compound  symmetry  system  method  net magnetic moment μ [μB per atom]
tetragonal CoRh6Pt  P4/mmm  -  HSE  0.0
LiCrTe2  P-3m1  -  HSE  0.8
hexagonal PuF3  P63/mmc  +2.4% uniaxial strain along [11-20]  HSE  1.2
triclinic Mn2Pt3Pd3  P1  on the lattice of Mn2Pt3Ni3  GGA-PBEsol  0.0